Computed values

According to PBE0-D3(BJ)//ωB97X-D3(BJ), the gas-phase dissociative ionization e⁻ + SnEt2Cl → SnEtCl + C2H5⁺ + 2 e⁻ (remark: not checked against measurements) has a minimum energy thermochemically required for the reaction at 0 K of 9.42 eV. At the ωB97M-V//ωB97X-D3(BJ) level, the gas-phase dissociative electron attachment e⁻ + GeMe(NH2)3 → Ge(NH2)3 + CH3⁻ (remark: not checked against measurements) shows a minimum energy thermochemically required for the reaction at 0 K of 3.28 eV. At the B2GP-PLYP-D3(BJ)//ωB97X-D3(BJ) level, the gas-phase dissociative electron attachment e⁻ + RuCpMe(CO)2 → RuCp(CO)2⁻ + CH3 (remark: not checked against measurements) shows a minimum energy thermochemically required for the reaction at 0 K of 0.27 eV. According to B2GP-PLYP-D3(BJ)//ωB97X-D3(BJ), the reaction Rh(O)H(g) + e⁻ → RhH⁺(g) + O⁻(g) + e⁻ (remark: not checked against measurements) has a minimum energy thermochemically required for the reaction at 0 K of 11.08 eV. At the PBE0-D3(BJ)//ωB97X-D3(BJ) level, the gas-phase dissociative electron attachment e⁻ + Mo(NtBu)2(OH)2 → Mo(NtBu)2(OH) + OH⁻ (remark: not checked against measurements) shows a minimum energy thermochemically required for the reaction at 0 K of 2.72 eV. At the PBE0-D3(BJ)//ωB97X-D3(BJ) level, the gas-phase dissociative electron attachment e⁻ + SiMe3(NH2) → SiMe2(NH2) + CH3⁻ (remark: not checked against measurements) shows a minimum energy thermochemically required for the reaction at 0 K of 3.81 eV. According to PBE0-D3(BJ)//ωB97X-D3(BJ), the gas-phase dissociative electron attachment e⁻ + AlH2(SiMe3) → AlH(SiMe3)⁻ + H (remark: not checked against measurements) has a minimum energy thermochemically required for the reaction at 0 K of 2.15 eV. According to CCSD(T)//ωB97X-D3(BJ), the gas-phase dissociative ionization e⁻ + AsHEt → AsEt⁺ + H + 2 e⁻ (remark: not checked against measurements) has a minimum energy thermochemically required for the reaction at 0 K of 11.37 eV.